Simulation summary

1. amorphous mixed oxide of indium, gallium and zinc in the atomic proportions 5:1:6, O atom (neighbours In at 2.16 Å (which has 5 O), In at 2.16 Å (5 O), In at 2.26 Å (5 O), In at 2.27 Å (6 O); 2.71 Å from the defect) at an O vacancy (charge +2; the missing O was bonded to 3 In; nearest metals In at 2.1 Å, In at 2.3 Å, In at 2.4 Å, In at 3.0 Å and In at 3.2 Å): r²SCAN with half a core hole (remark: such values missed their lab check; a learned potential made the glass) O K-edge NEXAFS onset shift referenced to the same atom without the defect -1.14 eV, centre-of-gravity shift of the O K-edge absorption spectrum with respect to the same atom in the defect-free cell 0.04 eV
2. amorphous SiOCN network in which 11% of the atoms are hydrogen (simulation cell Si₄₀O₄₀N₁₈C₁₀H₁₄), reaction Si-N + CH3OH → Si-OCH3 + H-N of one molecule with one Si-N bond, pre-reaction complex at a typical Si–N bond (1.72 Å), Si coordinated by 2 O and 2 N, leaving N coordinated by 3 Si, angles to the bond 122° and 127°: r²SCAN+rVV10 (remark: the glass is a bond-switching model) net atomic charge on the attacked Si (Bader) 3.18 e, Bader effective charge of the departing N atom -2.30 e, Bader charge q of the O from the incoming molecule -1.19 e, transferred-H Bader charge 0.63 e
3. Re (space group P6₃/mmc, No. 194), Cd in solid solution: RPBE on r²SCAN geometries (remark: the same calculation in r2SCAN missed its lab check on differences between solutes) Q_vac (equilibrium, from the most stable site) 4.48 eV
4. polar orthorhombic (Pca21) Hf0.5Zr0.5O2 with Al on 3.12% of the cation sites, Sc on 3.12% of the cation sites and compensating vacancies on 1.56% of the O sites, stress-free, one quasi-random Hf15Zr15AlScO63 cell, lowest unconstrained path found for polarization reversal in 32 formula units: HSE06 on r²SCAN+rVV10 geometries (remark: not checked against measurements) activation barrier for ferroelectric switching 32.0 meV per formula unit
5. AlN, S–Ti defect pair (SN–TiAl), charge 0, spin 1, about C3v symmetry, nucleus: Al with 4 N at 1.84 to 1.91 Å, 3.19 Å from the atom with the most spin, mean of 6 alike: hybrid DFT (HSE06) (remark: the isotropic part lacks core polarization) smallest-magnitude principal component of A(²⁷Al) 1.57 MHz, intermediate-magnitude principal value of the ²⁷Al hyperfine tensor 2.40 MHz, largest-magnitude principal value of the ²⁷Al hyperfine tensor 3.46 MHz
6. Ge(111), with one H on each top Ge atom, etch step (*Ge)2GeF2 → the surface without it + GeF2(g) (GeF2 leaving; once the site has reacted with 1 HF), 1.25 nm² cell: RPBE//r²SCAN+rVV10 (remark: r2SCAN+rVV10 missed its lab check on desorption) reaction energy E_rxn with the separated products as the final state 0.72 eV
7. Ru(0001) with a quarter monolayer of atomic oxygen adsorbed at hcp hollows in a (2×2) arrangement, O atom (bonded to C, and to Ru of the surface; one of 3 alike) of intact adsorbed Cr(CO)6, adsorbed at a surface density of 0.99 × 10¹⁴ per cm²: RPBE ΔSCF on r²SCAN+rVV10 geometries (remark: not checked against measurements; at best metastable, as a reacted form is lower) O 1s binding energy shift relative to O bonded to C in gas-phase Cr(CO)₆ (work function of the adsorbate-free surface added) -3.55 eV
8. fluorinated hexagonal La2O3(0001), with 15.0 F per nm², band of the La-F stretch of F bonded to three La (mixed with the symmetric La-F stretch of F bonded to two La; antisymmetric La-F stretch of F bonded to three La; one mode per cell), 1.2 nm² cell: rev-vdW-DF2 (remark: one of several forms of this termination) mean length of the bonds involved in the stretch 2.418 Å
9. HfO2 (space group Pca21), C on O's site, on the O site with 4 Hf neighbours at a mean 2.18 Å, net spin 0 μB at charge +2 and 1 μB at charge +1, in a metastable form at charge +2: DD-r²SCAN (remark: a lower electronic state was found; from an extrapolated curve; such barriers missed their lab check, and real ones can be far lower) classical e⁻ capture barrier (CCD curve crossing, q_initial = +2) 1.19 eV
10. cyclo[CH(SiCl₃)CHCHCHCH] on Mo/Si-terminated (110)-oriented tetragonal MoSi₂: r²SCAN+rVV10//rev-vdW-DF2 (remark: the same calculation in rev-vdW-DF2 missed its lab check on binding energies; some starts fell apart, so it may be short-lived) harmonic ΔG_ads at 200 °C, 10 Pa -0.42 eV, harmonic ΔG_ads at 300 °C, 10 Pa -0.10 eV, harmonic ΔG_ads at 400 °C, 10 Pa 0.21 eV
11. bare Ag(111) substrate, ordered monolayer of the thiol C11H25NS (R-SH → RS* + ½ H2, R = 11-aminoundecyl), 5.56 molecules/nm², 2 per cell: rev-vdW-DF2 (remark: without the metal adatoms that real thiolates bind) number of gauche torsions along the tails, Ng 0 per cell, average number of molecule–surface bonds 2.5 per molecule, mean bond length between adsorbate S and surface Ag 2.55 Å
12. monolayer of SnS-type PbSnTe₂ with Sn and Te in the top sublayer and Pb and Te in the bottom sublayer, containing an uncharged 180° domain wall, starting from a between-rows wall, a two-wall supercell 10 cells long: r²SCAN+rVV10 (remark: not checked against measurements; the walls overlap; the wall may be at a saddle, and functionals differ widely) wall line energy γDW (negative values indicate a preference for stripes) 6.16 meV/Å, maximum polar displacement within a domain as a fraction of the single-domain value 0.72
13. C_i near the Al₂O₃/4H-SiC(0001) interface, C-face 4H-SiC(000-1)/Al₂O₃ interface 2, 5.4 Å on the 4H-SiC side, 1 C + 2 Si coordination for charge +2, 4 Si coordination for charge -2: TASK (remark: one site in one model; the same calculation in HSE06 missed its lab check) +1/0 trap level above the valence band edge of 4H-SiC 1.35 eV
14. S-covered W(110) at a coverage of 14.2 S atoms/nm², starting from the clean surface, 0.85 nm² slab cell: r²SCAN+rVV10 (remark: a rebuilt layer, which a real surface needn't reach; this method missed its lab check on level shifts) Φ 6.47 eV, work function change relative to the unmodified surface 1.54 eV
15. the gas-phase dissociation Cr(C6H6) → Cr + C6H6: ωB97M-V//ωB97X-D3(BJ) (remark: not checked against measurements) bond dissociation energy D_0 0.06 eV
16. cubic ZnS (F-43m) containing 8.0×10²⁰ cm⁻³ substitutional In on Zn sites (3.12% site fraction), neutral dopants in a periodic supercell, undoped r2SCAN lattice parameters, without SOC: TASK on r²SCAN geometries (remark: not checked against measurements) computed VBM-referenced mean energy of the in-gap impurity band (IB) for majority spin 2.81 eV, computed in-gap impurity band minimum above the VBM (majority spin) 2.66 eV, computed E_top − E_VBM of the majority-spin in-gap impurity band 2.85 eV, fractional occupation of the majority-spin impurity band in the band gap 100 %, In character of the majority-spin in-gap impurity band 37 %, degree of localisation of the majority-spin in-gap impurity band on the atoms neighbouring In 53 %
17. Σ9 (221)[1-10] symmetric tilt GB in fcc Cu with substitutional S, 1 S atom per 0.39 nm² of GB, loaded normal to the GB at 0 K, lateral dimensions fixed, 80-site bicrystal, minimum width 5.1 Å, GB spacing 12 Å, strain relative to the clean bicrystal length, tension positive: DFT (r2SCAN) tensile stress at 18% strain 10.8 GPa
18. ZnO(0001) (wurtzite, hydroxylated, 5.6 bridging OH/nm²), surface O atom (bonded to 3 Zn, and to In of the adsorbate; level with the adsorbate-free surface's top heavy atom; one of 2 alike) beside the adsorbed product of the step O-H* + O-InMe2* → (O)2InMe* + CH4 (earlier: InMe3 binds at O-H and loses Me as CH4), adsorbed at a surface density of 0.92 × 10¹⁴ per cm²: HSE06 ΔSCF on r²SCAN+rVV10 geometries (remark: its lab check passed, but had no case like this; the slab has an unscreened polarization field; the slab's own field lowers the top's lines by roughly 0.2 eV against the substrate's; the product may have lower forms) O 1s BE (vs. E_vac of the adsorbate-free surface, one-point calibration to experiment) 532.17 eV, O 1s core-level shift with respect to the substrate line -0.94 eV
19. single Pb atom adsorbed on monolayer 1T-ZrS₂: r²SCAN+rVV10 (remark: this method missed its lab check on barriers; may depend on the cell and k-mesh) lowest-barrier direction's hop activation energy 0.406 eV
20. GaN, B–F defect pair (B(Ga)–Fᵢ), charge 0, C1 but nearly Cs symmetry, local vibrational mode: the 2nd highest of 7: DFT (r2SCAN) tilt of the defect F atom's oscillation direction away from the c-axis 72 deg
21. the aqueous cleavage of the Mo-O bond of MoO2(OH)-OMoO2OH (a cluster model of MoO3) by HF2⁻, 4 further explicit waters, etchant at 1 mol/L, a path on which the metal first binds the new group: ωB97M-V/C-PCM//B3LYP-D4 (remark: this method missed its lab check; includes the metal's uptake of water; the metal may hold too few waters; forms with a further bridge, which can be much lower, were left out) G(reactant complex) − G(separated reactants) at 25 °C -23.5 kJ mol⁻¹, free energy of the Mo–F bond-forming transition state TS1 relative to the isolated reactants at 25 °C -13.8 kJ mol⁻¹, ΔG for forming the first intermediate, with the bond unbroken and a new non-water ligand on the metal, from the separate reactants at 25 °C -78.3 kJ mol⁻¹, free energy of the Mo–F bond-forming/H-transfer transition state TS2 at 25 °C relative to the reactants at infinite separation -43.1 kJ mol⁻¹, ΔG(IM2) relative to isolated reactants (bond unbroken, new metal-bound group other than H₂O, T = 25 °C) -82.0 kJ mol⁻¹, TS3 free energy referenced to the free reactants (H transfer, 25 °C) -59.3 kJ mol⁻¹
22. adsorbate-free Mo(110), band of the rock of CH3 bonded to C (mixed with the skeletal bend at CH bonded to two C and N; skeletal bend at N bonded to two C and two Mo; the 6th highest in wavenumber of 8 such; one mode per cell) at the reacting site after the step SiH3(NiPr2) → SiH3* + NiPr2*, 1.1 nm² per periodic cell: r²SCAN+rVV10 (remark: not checked against measurements; the product may have lower forms) IR intensity per cell with the field normal to the surface 0.0 km/mol
23. reactant complex of the gas-phase abstraction Pt(MeCp)(CH3)3 + F → Pt(MeCp)(CH2)(CH3)2 + HF, multiplicity = 2: ωB97X-D3(BJ) entropy minus the summed entropies of the isolated reactants, all at 1 bar and 298 K -113.6 J/(mol K), additional inter-reactant Pt–F bond distance 2.04 Å, MBO of the extra Pt–F bond between the two reactants 0.50, Hirshfeld partial charge summed over the first reactant's atoms 0.40 e, spin density summed over the first reactant's atoms 0.98
24. otherwise clean Si(001)-2×1, with one P atom just under the site, reaction SiH2Cl* → SiH2* + Cl* (decomposition of an adsorbed fragment; the group's Cl moves to a surface Si atom that is three or more bonds from its site, and its Si atom bonds to a surface Si atom that is two bonds from its site) at the two atoms of one dimer (Si-SiH2Cl and Si-Cl), 2.36 nm² cell: transition-state theory on rev-vdW-DF2//r²SCAN+rVV10 (remark: r2SCAN+rVV10 missed its lab check on barriers; the reference surface relaxed to a lower form) log10(k/s⁻¹) from the start of the reaction path at 400 °C 10.6, log10(k/s⁻¹) from the start of the reaction path at 600 °C 10.9, log10(k/s⁻¹) from the start of the reaction path at 800 °C 11.1, log10(k/s⁻¹) from the start of the reaction path at 1000 °C 11.2
25. isolated Cr adatom on Rh(111) at an A step (square microfacet): transition-state theory on PBEsol (remark: the same calculation in r2SCAN+rVV10 missed its lab check on barriers) step-edge diffusion hop rate per path along the lower side of the step at 25 °C 2900 s⁻¹, step-edge diffusion hop rate per path along the lower side of the step at 100 °C 210000 s⁻¹, step-edge diffusion hop rate per path along the lower side of the step at 250 °C 2.9e+07 s⁻¹, step-edge diffusion hop rate per path along the lower side of the step at 400 °C 4.3e+08 s⁻¹
26. Si(111) with each topmost Si atom capped by a single H, band of the torsion of CH3 bonded to N (mixed with the Hf-N stretch of N bonded to two C and Hf; torsion of CH3 bonded to C; one mode per cell) at the reacting site after the step Si-H* + Hf(NEtMe)4 → Si-Hf(NEtMe)3* + HNEtMe, 1.2 nm² per periodic cell: rev-vdW-DF2 (remark: not checked against measurements; the product may have lower forms) IR intensity per cell with the field normal to the surface 0.0 km/mol
27. (0001) face of β-Si₃N₄ bearing 6.0 NH₂ and 6.0 NH per 100 Å², reaction N-Al(NH2)(OiPr)* + NH3 → N-Al(NH2)2* + iPrOH (co-reactant's ligand exchange; following N-H* + AlMe2(OiPr) → N-AlMe(OiPr)* + CH4 and then N-AlMe(OiPr)* + NH3 → N-Al(NH2)(OiPr)* + CH4; the grafted Al is bonded to one N and two NH2 of the surface), A_cell = 1.50 nm²: rev-vdW-DF2//r²SCAN+rVV10 (remark: not checked against measurements; includes a rearrangement of the surface; other bonds change too) binding energy of the reactant to the surface (negative if bound) -0.54 eV
28. CH₃CH₂CH₂C(ads) → CH₃CH₂CHC(ads) + H(ads) on RuAl(110) with mixed Al/Ru termination: r²SCAN+rVV10//rev-vdW-DF2 (remark: the same calculation in rev-vdW-DF2 missed its lab check; the slab's lower magnetic state isn't used) Ea from the adsorbed reactant 0.52 eV
29. amorphous SiO₂ carrying 2.1 O-bound trimethylsilyl groups and 2.1 OH on each square nanometer, etch step (*O)3Si(OSi(CH3)3) + H2O(g) → (*O)2Si(OH)(OSi(CH3)3) + *OH (H2O breaking the Si-O back bond), Si site, reactant r(Si-O) = 1.59, 1.61, 1.65, 1.65 Å, rupture of the 1.65 Å bond, A_cell = 1.45 nm²: HSE06-D3(BJ)//r²SCAN+rVV10 with a CCSD(T) cluster correction (remark: r2SCAN+rVV10 missed its lab check on barriers; one patch of a glass that a learned potential made; one site of one small amorphous model) activation energy from the adsorbed state 1.33 eV, transition-state energy relative to the separated reactants 1.02 eV, reverse barrier 2.00 eV
30. vapor-phase ligand metathesis of SiH₂(CH₃)₂ with AlH₃ giving SiH₃CH₃ and AlH₂(CH₃): ωB97M-V//ωB97X-D3(BJ) (remark: not checked against measurements) activation enthalpy ΔH‡ at 298 K for the singlet pathway from isolated reactants 83.3 kJ mol⁻¹
31. the gas-phase ligand exchange CuI + TiCl4 → CuCl + TiCl3I: collision-limit rate theory on r²SCAN-D4//ωB97X-D3(BJ) (remark: not checked against measurements; no saddle was found, and the real rate may be far lower; one step's saddle wasn't found in DFT) base-10 logarithm of an upper limit to the limiting high-pressure rate constant k∞ in cm³ molecule⁻¹ s⁻¹ at 100 °C -16.4, base-10 logarithm of an upper limit to the limiting high-pressure rate constant k∞ in cm³ molecule⁻¹ s⁻¹ at 200 °C -14.9, base-10 logarithm of an upper limit to the limiting high-pressure rate constant k∞ in cm³ molecule⁻¹ s⁻¹ at 300 °C -13.8, base-10 logarithm of an upper limit to the limiting high-pressure rate constant k∞ in cm³ molecule⁻¹ s⁻¹ at 400 °C -13.1
32. isolated Mo adatom on Al(111) whose top layer contains Zr at a fraction of 1/4: RPBE (remark: the same calculation in r2SCAN+rVV10 missed its lab check on metal adatoms; the adatom is metastable, as it's lower once it enters or rearranges the surface; functionals disagree on its spin; the added element's arrangement is assumed) energy of adsorption from the free atom (negative for stable adsorption) -2.209 eV